r2SCAN gives Fe4RhPd [P3m1] a total magnetic moment per atom of 2.25 μB per atom.
r2SCAN+rVV10 gives BaPbSn [P-3m1] a total magnetic moment per atom of 0.00 μB per atom.
r2SCAN gives SrNi4Si [P3] (remark: the magnetic order is undecided) a total magnetic moment per atom of 0.23 μB per atom.
r2SCAN gives U3N5 [Cmcm] a total magnetic moment per atom of 0.00 μB per atom.
r2SCAN+rVV10 gives SnRu2Se4 [P63/mmc] (remark: the magnetic order is undecided) a total magnetic moment per atom of 0.07 μB per atom.
r2SCAN+rVV10 predicts that LiScTe2 [P-3m1] has a total magnetic moment per atom of 0.00 μB per atom.
r2SCAN predicts that FeB3 [P21/m] has a total magnetic moment per atom of 0.00 μB per atom.
r2SCAN gives Mg3Si4(BF4)6F16 [P-3] a total magnetic moment per atom of 0.00 μB per atom.
r2SCANh gives FeO [P42/mmc] a total magnetic moment per atom of 0.00 μB per atom.
r2SCAN+U gives Ag3NiNbO5 [P1] a total magnetic moment per atom of 0.00 μB per atom.
r2SCAN gives Ca3Ga3As4 [P2/m] a total magnetic moment per atom of 0.00 μB per atom.
r2SCAN gives HfTa2Sn3 [P6/mmm] a total magnetic moment per atom of 0.00 μB per atom.
r2SCAN+U predicts that LaCuO3 [Fd-3m] has a total magnetic moment per atom of 0.00 μB per atom.
r2SCAN+rVV10 gives YMg3AsP2 [P-3m1] a total magnetic moment per atom of 0.00 μB per atom.
r2SCAN predicts that Cu3SiO5 [I-42m] has a total magnetic moment per atom of 0.00 μB per atom.
r2SCAN+U predicts that Co2Au2O5 [C2/m] (remark: the magnetic order is undecided) has a total magnetic moment per atom of 0.39 μB per atom.
r2SCAN predicts that Co3SnSi [P4/nmm] (remark: the magnetic order is undecided) has a total magnetic moment per atom of 0.85 μB per atom.
r2SCAN gives CsAuGeS4 [P42/mnm] a total magnetic moment per atom of 0.00 μB per atom.
r2SCAN+U gives BaFe4O4(AsO4)2 [R3m] a total magnetic moment per atom of 0.00 μB per atom.
PBEsol gives LaAl4Si3 [R-3m] a total magnetic moment per atom of 0.00 μB per atom.
HSE06 gives TcTe2O6 [I4cm] a total magnetic moment per atom of 0.00 μB per atom.
r2SCAN+rVV10 gives HfRuTaO7 [Cc] a total magnetic moment per atom of 0.00 μB per atom.
r2SCAN predicts that WOs9 [P63/mmc] has a total magnetic moment per atom of 0.00 μB per atom.
r2SCAN predicts that Nb2Mn3Te [C2] has a total magnetic moment per atom of 0.00 μB per atom.